Within DFT-r2SCAN, an N dangling bond (backed by three Ga) near the interface of Al2SiO5 on GaN(0001) (1.1 Å into the GaN from interface 2, the N face, (000-1), of GaN against Al2SiO5, total charge 0, reaction: N• + H2 → N-H + H) (remark: one path at one site in one model; not checked against measurements) is found to have a ΔE of reaction, isolated reactants to isolated products of -0.13 eV.

a ferroelectric Pca2_1 Hf0.5Zr0.5O2(001) film sandwiched between O-terminated RuO2(100) electrodes under short-circuit conditions (8 cation planes thick, ordered alloy, rutile RuO2 strained to fit the film, abrupt single-domain model, polarization counted from cubic fluorite, with 1 O removed for each outermost cation at its top interface, polarized toward the top interface, planes counted from the interface that the polarization points away from) was studied in r2SCAN+rVV10 (remark: not checked against measurements; an electrode reconstructed), where its DOS at the Fermi level in cation layer 7 equals 0.0025 per eV per cation and its DOS at the Fermi level in cation layer 8 equals 0.048 per eV per cation.

c-CH2CH2CHCHCH2CHCHCH/Ir(100) was studied in rev-vdW-DF2, where its net Bader charge of the adsorbate equals -0.11 e, its work function change upon adsorption at one adsorbate per 1.19 nm² equals -1.12 eV and its upper end of the adsorbate's harmonic vibrational spectrum equals 2991 cm^-1.

Within DFT-r2SCAN, C replacing O, plus added H, near the interface of an amorphous Al2O3 layer on amorphous InGaZnO4 (z = 0.1 Å into amorphous InGaZnO4, with z = 0 at interface 2) (remark: one site in one model; one charge is only metastable; the glass itself may hold the carrier; the passivant doesn't stay bonded at the defect; includes a wider rearrangement of the stack; an unsure charge correction; its depth differs with its charge; the same calculation in HSE06 missed its lab check) is found to have a (+5/+4) charge transition level above the a-InGaZnO4 VBM of 2.36 eV.

A Si atom (bonded to 3 O at 1.64 to 1.66 Å and 1 Si at 2.51 Å; 1.3 Å from the defect's centre; 3.7 Å into the amorphous SiO2 from the interface) at an O vacancy (charge 0; 4.5 Å into the amorphous SiO2 from the interface) in a stack of SiO2 on Si0.5Ge0.5(001) strained to Si was studied in PBEsol ΔSCF on HSE06 geometries (remark: atoms' shifts narrowly missed their lab check; one small model of the interface; the alloy is an ordered stand-in; a final state kept from drawing electrons into an empty level; the frozen core made Si's shifts 12% too large in test molecules), where its Si 2p core-level shift relative to the same atom in the defect-free structure equals -0.50 eV, its ΔE_B^initial(Si 2p) vs. the same atom without the defect equals 0.00 eV and its final-state relaxation contribution to the Si 2p BE shift vs. the same atom with no defect equals -0.50 eV.

Within r2SCAN+rVV10, polar orthorhombic (Pca21) Hf0.5Zr0.5O2 with Ca on 3.12% of the cation sites and Ta on 6.25% of the cation sites (fully relaxed, one Zr15Hf14Ta2CaO64 SQS, uniform shift-across (SA) switching path through Pbcm, O passing through the cation planes) is found to have a transition-state cell volume normalized per cation site of 32.74 Å^3 and a theoretical band gap (at the transition state) of 4.15 eV.

An ordered monolayer of the carboxylic acid C12H24O3 (R-COOH → RCOO* + ½ H2, R = 11-hydroxyundecyl) on (111) face of bare platinum (1-molecule cell, 3.75 molecules/nm²) was studied in rev-vdW-DF2, where its number of gauche torsions along the tails, N_g equals 0 per cell, its average number of bonds to the surface equals 2 per molecule and its average distance from the adsorbate's O to the surface Pt atoms it is bonded to equals 2.12 Å.

H_i near the o-HfO2(100)/a-SiO2 interface (3.5 Å on the HfO2 (orthorhombic) side of interface 1, bonded to 1 oxygen at charge +1 but to 3 hafnium at charge -1) was studied in DFT-HSE06 (remark: one site in one model; the H stays a proton, with its electrons on the stack's own atoms; this method missed its lab check), where its isotropic part of the 177Hf hyperfine tensor at the atom with the largest spin, charge state 0 equals 0.8 MHz.

A C monovacancy paired with a substitutional Al impurity at the Si site in 4H-SiC (C_h–Si_k site pair, total magnetization 1 μ_B (q = 0) and 0 μ_B (q = -1)) was studied in DFT-HSE06 (remark: the spin is unsure), where its total mass-weighted distortion ΔQ (0/-1) equals 1.70 amu^½ Å and its maximum atomic displacement between charge states 0 and -1 equals 0.15 Å.

An O atom (neighbours Ga at 1.81 Å (which has 4 O), Ga at 1.84 Å (4 O), In at 2.25 Å (6 O)) in amorphous indium-gallium oxide (1:5 In:Ga) (no defects, quench #8) was studied in HSE06 ΔSCF on r2SCAN geometries (remark: not checked against measurements; a learned potential made the glass), where its XPS chemical shift ΔE_b of the O 1s level relative to its mean in the defect-free film equals 0.02 eV.

Within r2SCAN on HSE06 geometries, interstitial W in zinc-blende SiGe [F-43m] (an ordered alloy, charge +1, spin 1/2, about C3v symmetry, nucleus: Si with 4 Ge at 2.40 to 2.51 Å and 1 W at 2.44 Å, 2.44 Å from the atom with the most spin, mean of 3 alike) (remark: sensitive to the k-mesh) is found to have a N↑ − N↓ in the atom's Voronoi cell of 0.019 electrons.

Within rev-vdW-DF2, the reaction HfCpNCl2* → HfCpCl2* + N* on Hf/N-terminated HfN(100) (remark: the saddle has no imaginary mode on a rigid slab) is found to have a transition-state Hf–N bond length for the bond being broken of 2.81 Å, a q_ads(TS), net Bader charge of -1.66 e and a zero-point energy correction to the forward activation energy of -0.02 eV.

An O atom (in HO4Ru; bonded to Ru, and to 2 Ge of the surface) of reacted RuO4 (turned into HO4Ru (with H from the slab, on Ge)) on OH- and H-passivated Ge(100)-2×1 (one of each per dimer, OH lining one side of the row and H the other) (coverage 0.78 × 10¹⁴ cm⁻²) was studied in r2SCAN ΔSCF on r2SCAN+rVV10 geometries (remark: its lab check passed, but had no case like this; other products may be lower), where its binding energy E_b of the oxygen 1s level with respect to the vacuum level of the surface without adsorbates (calibrated to one measured line) equals 535.50 eV.

the transition state of the gas-phase ligand exchange TaH3Cp2 + Zn(C2H5)2 → TaH2(C2H5)Cp2 + ZnH(C2H5) (along the singlet reaction coordinate) was studied in ωB97X-D3(BJ), where its imaginary frequency ν‡ (absolute value) equals 64 cm^-1, its bond length d_Ta–Zn of the additional bond between the two reacting species equals 2.68 Å, its MBO(Ta–Zn) for the additional bond between reactants 1 and 2 equals 0.31, its bond length d_H–Zn of the additional bond between the two reacting species equals 1.75 Å, its MBO(H–Zn) for the additional bond between reactants 1 and 2 equals 0.45 and its Hirshfeld fragment charge (first reactant) equals 0.00 e.

the formation of RuH(CH2CHCHCH2)(CH3)(CO)2 from Ru(CH2CHCHCH2)(CO)2 and CH4 by gas-phase oxidative addition was studied in ωB97X-D3(BJ) (remark: a species has a lower, rearranged form; the path may end in a higher isomer of the product), where its entropy of reaction at 298 K and 1 bar equals -149.0 J/(mol K) and its zero-point energy difference (products minus reactants) equals 1.7 kJ/mol.

an ordinary bond between two Ge atoms near the GeO2/Ge(001) boundary in model 2 (0.0 Å into the Ge from interface 1, total charge +1, reaction: Ge-H-Ge → Ge-Ge + H on a nearby anion) was studied in HSE06 + transition-state theory with a kT/h prefactor (remark: one path at one site in one model; the products have a lower arrangement; not checked against measurements), where its log10 of the ZPE-corrected reverse rate constant in s⁻¹ at 125 °C equals -12.3 and its log10 of the ZPE-corrected reverse rate constant in s⁻¹ at 400 °C equals -1.8.

Within rev-vdW-DF2, CH2 adsorbed on Mo(110) precovered with 2.3 (EtCp) per nm² (1.75 nm² cell) (remark: this method missed its lab check on clean surfaces; the clean surface's cell may differ in width) is found to have an adsorption energy relative to that on the clean surface (positive = destabilized) of 0.08 eV.

Within LC-ωPBE-D3(BJ)/SMD//B3LYP-D4, Si-Ge scission by HF with HCl (aqueous, SiGe modeled as the cluster Si(GeH3)(OH)2-GeH3) (reactants plus 3 explicit H2O, preformed etchant complex conc. 1 M, associative mechanism) (remark: this method missed its lab check; the change with temperature is unreliable; ωB97M-V's barriers for Ge and SiGe are far above those from measured etch rates) is found to have a log10 of the reaction rate per bond in 1/s from the Eyring equation at 80 °C with the preassociated etchant complex at 1 M of -3.2.

Within TASK on r2SCAN+rVV10 geometries, Se-site-doped 2H-MoSe2 (P63/mmc) with an atomic ratio Cl/(Se + Cl) of 2.08% (6.7×10²⁰ cm⁻³) (bulk layered material, dopants in the neutral charge state, periodically repeated, pristine-host r2SCAN+rVV10 cell, 3m point symmetry at the dopant site, without SOC) (remark: not checked against measurements; another form is close in energy, and other methods may prefer it; its carriers are neither clearly free nor bound) is found to have a theoretical majority-spin in-gap impurity band centroid above the valence band edge of 1.17 eV, a theoretical low-energy edge of the spin-majority impurity band (IB) in the forbidden gap, measured from the VB top of 0.98 eV, a theoretical energy above E_v of the top of the majority-spin impurity band in the band gap of 1.26 eV, a proportion of majority-spin in-gap impurity band states occupied by electrons of 48 %, a percentage chlorine character of the dopant-induced in-gap band in the majority spin channel of 6 % and a contribution of the atoms neighboring Cl to the majority-spin in-gap impurity band of 59 %.

S at the coincidence interface of Cu(111) with two sheets of 2H-MoS2 (A = 1.04 nm² per solute, coincidence lattice of 19:12 surface meshes, azimuthal rotation 6.6°, MoS2 strained by -0.2% and -0.2%) was studied in r2SCAN+rVV10 (remark: not checked against measurements; an idealized interface, with no sites tried inside the MoS2), where its free-surface segregation energy of a solute from a substitutional site in bulk Cu to the Cu fracture surface (negative if bound) equals -2.21 eV.

The band of the bend of OH bonded to Si (mixed with the Si-O stretch of OH bonded to Si; motion of the slab's own bonds; the lower in wavenumber of 2 such; 2 modes per cell) at the reacting site before the step O-HfCl3* + glycol → O-HfCl2(OCH2CH2OH)* + HCl (earlier: HfCl4 binds at O-H and loses Cl as HCl) on α-cristobalite SiO2(101) with 4.9 single silanols per nm² (1.6 nm² cell) was studied in DFT-PBEsol (remark: such values missed their lab check in r2SCAN+rVV10; less sure, as it couples to atoms that were held), where its mean harmonic wavenumber weighted by IR intensity equals 842 cm^-1.

Within rev-vdW-DF2//r2SCAN+rVV10, the reaction Ba* + 2 F* + SiH4(g) → Ba vacancy + BaHF(g) + SiH3F(g) at a top Ba atom (originally bonded to 7 F) on BaF2(111) (A = 1.48 nm² per surface cell) (remark: r2SCAN+rVV10 missed its lab check on which materials etch) is found to have an overall reaction energy per atom removed of 6.75 eV.

interstitial O near the Si(111)/SiO2 interface (0.7 Å into Si, measured from interface 1, 2 Si bonds (q = 0), 2 Si bonds (q = -2)) was studied in DFT-HSE06 (remark: one site in one model; one charge is only metastable; its rebonding leaves an atom further out short of a bond; this method missed its lab check; includes rebonding), where its vertical transition level relative to the Si valence band maximum, q = -1 → 0 equals 0.41 eV, its relaxation energy after the vertical transition from charge -1 to 0 equals 3.17 eV and its mass-weighted distortion ΔQ (0/-1) equals 11.0 amu^½ Å.

gaseous Mo(PhEt) (name: (ethylbenzene)molybdenum) was studied in binary-encounter-Bethe (BEB) theory on Hartree-Fock orbitals with an ωB97M-V threshold (remark: not checked against measurements), where its total electron-impact ionization cross section at 8 eV equals 1.67 Å² and its total electron-impact ionization cross section at 10 eV equals 3.46 Å².

An O atom (bonded to 2 In and 1 Ga at 1.84 to 2.24 Å) in amorphous indium-gallium oxide (1:1 In:Ga) (no defects, quench #8) was studied in LAK on r2SCAN geometries (remark: such values missed their lab check; a learned potential made the glass; the sign means little, as η is near 1), where its nuclear quadrupole coupling constant C_Q of ¹⁷O equals 4.25 MHz.

An O atom (bonded to 1 In and 3 Zn; 3.57 Å from the defect) at interstitial H (charge +1; as a hydroxyl; nearest metals Zn at 2.3 Å, Ga at 2.6 Å, Ga at 2.7 Å, In at 2.9 Å and Zn at 2.9 Å) in In-Ga-Zn oxide (amorphous, 1:1:4 metal atomic ratio) was studied in DFT-r2SCAN (remark: not checked against measurements; a learned potential made the glass; without the cell's charged background, about 0.2 eV higher per unit of positive charge; with the core hole its sign may differ), where its O 1s BE shift (initial state only) vs. mean O BE of the defect-free film equals 0.14 eV and its initial-state O 1s core-level binding energy shift relative to the same atom in the defect-free structure equals 0.08 eV.

The reaction Si-O + H2 → Si-H + H-O of one molecule with one Si-O bond in glassy La2Si2O7 (for cleavage of one typical Si–O bond of length 1.63 Å, Si center bound to 4 O, departing O bound to 1 Si and 2 La, angles at O of 103° and 134° to the bond) was studied in transition-state theory on r2SCAN+rVV10 (remark: not checked against measurements; a learned potential made the glass; other bonds change too; may be several orders of magnitude too high; the search is unsure in glasses with a metal; the highest of 2 saddles; includes the molecule's move from another atom, where it may react more easily; no tunnelling or back reaction), where its base-10 logarithm of the unimolecular rate constant in s⁻¹ for reaction of the pre-reactive complex at 25 °C equals -24.0.

Within DFT-r2SCAN, a Ga atom (bonded to 4 O; 2.96 Å from the defect) at interstitial H (charge +1; as a hydroxyl; nearest metals Zn at 2.3 Å, Ga at 2.4 Å, In at 2.6 Å, Ga at 3.0 Å and In at 3.0 Å) in In-Ga-Zn oxide (amorphous, 3:2:1 metal atomic ratio) (remark: not checked against measurements; a learned potential made the glass; without the cell's charged background, about 0.2 eV higher per unit of positive charge; with the core hole its sign may differ) is found to have a Ga 1s BE shift (initial state only) vs. mean Ga BE of the defect-free film of -0.17 eV and an initial-state Ga 1s core-level binding energy shift relative to the same atom in the defect-free structure of -0.07 eV.

non-crystalline Ir50Ti50 (generated by melt quenching) was studied in r2SCAN on PBEsol geometries (remark: a learned potential made the glass), where its approximate Ir contribution to the projected density of states at the Fermi level equals 40 % and its approximate Ti contribution to the projected density of states at the Fermi level equals 60 %.

Within optB86b-vdW on r2SCAN geometries, vacancy-mediated Fe diffusion in WSi2 [I4/mmm, #139] (substitutional on the W site, paired with V_W) (remark: the same calculation in r2SCAN missed its lab check; may not be converged with the cell's size; an upper bound) is found to have an E_a for diffusion at constant c_v of 6.36 eV.

the transition state in the aqueous oxidation of the Ge-Si bond of GeH2(SiH3)-SiH3 (a cluster model of SiGe) by H2O2 with HCl (3 further explicit waters, etchant at 1 mol/L, its parts already together, one-step oxidation; at this point: Ge-O forms, Si-O forms, Ge-Si breaks, O-O breaks and 2 H transfers) was studied in ωB97M-V/SMD//B3LYP-D4, where its Wiberg index of the scissile Ge–Si bond to the leaving group equals 0.81, its IAO atomic charge at the Ge centre equals 0.02 e, its IAO charge on the leaving Si equals 0.61 e and its Wiberg bond index of the forming Ge–O bond equals 0.12.

Within DD-r2SCAN, Si on C's site next to a vacancy of C in C [Fd-3m] (net spin 1 μB at charge +1 and 2 μB at charge 0) (remark: the carrier changes its orbital on the way; from an extrapolated curve; such barriers missed their lab check, and real ones can be far lower) is found to have a classical barrier to hole trapping by the defect in charge state 0, from configuration-coordinate curves of 0.02 eV.